Calculations on a Ge dangling bond (backed by two Ge and one Si) with B in place of the Ge near the interface of SiO2 on relaxed Si0.25Ge0.75(001) (0.5 Å from interface 2 on the Si₀.₂₅Ge₀.₇₅ side) with r2SCAN (remark: one site in one model; one charge is only metastable; the same calculation in HSE06 missed its lab check) yield a +2/+1 CTL relative to the Si₀.₂₅Ge₀.₇₅ VBM of -0.45 eV, a +2/0 CTL relative to the Si₀.₂₅Ge₀.₇₅ VBM of -1.66 eV and a +1/0 CTL relative to the Si₀.₂₅Ge₀.₇₅ VBM of -2.86 eV.